Calculations on Pb3Sn2SeTe4(1 0 0) surface (Imm2, #44) (4.5 Å slab) with GGA-PBEsol yield an electron affinity of 3.66 eV.

With r²SCAN, we obtain for the (100) surface of Nb2WMo4 (Fmm2) (7.9 Å film) a surface energy of 3.35 J/m².

With BEEF-vdW, we obtain for Sc5Cu4Al(1 0 1) surface (P4/mmm, #123) (12.6 Å slab) a work function of 3.75 eV.

Calculations on Se substituting for S in MnNi3S4 (P-43m) (1 in 16) with MS-PBEl (remark: doubtful: it includes the strain energy of another functional's geometry) yield a substitution energy of 0.21 eV.

With r²SCAN, we obtain for Sr3Ga3Si2SbO14 (P321) an energy of formation of -2.71 eV per atom.

With r2SCANh+SOC, we obtain for B_Ga (next to 1 P and 3 Sb) in Ga4Al2P3Sb3 (Pm, #6) (on 1 of 8 sublattice sites) a calculated widest gap near the Fermi level of 0.622 eV and a calculated gap between filled and empty levels of 0.622 eV.

With r²SCAN, we obtain for Y_La (site 1 of 2) in α-La2W2O9 (on 1 of 4 sublattice sites) a substitution energy of 0.64 eV.

With HSE, we obtain for Pb_Ga in Li2InGaS4 (I-4, #82) (on 1 of 4 sublattice sites) (remark: doubtful) a calculated widest gap near the Fermi level of 1.245 eV, a net spin moment of the cell of 0.500 μB and a largest spin moment on one atom of 0.080 μB.

With optB86b-vdW, we obtain for MnSnSe4 (C2/m, #12) a net moment of 0.48 μB per atom.

With r²SCAN, we obtain for V2Pd5(0 0 1) surface (C2/c, #15) (3.5 Å slab) a calculated band gap of 0.00 eV.

With TM, we obtain for NiPt7Al4 (Pm) a density of states within about 0.4 eV of the Fermi level of 0.429 states/eV per atom.

Calculations on Ba4PtP (C2/c, #15) with vdW-DF3-opt2 yield a density of states within about 0.4 eV of the Fermi level of 0.859 states/eV per atom.